We ran phonons alone in PBEsol, at 300 K on PdTe [R-3m] and found that its electron mean free path at 300 K is 5.6 nm.

We ran r²SCAN on K3V(O2)4 [I-42m] and found that its net magnetic moment μ is 0.00 Bohr magnetons per atom.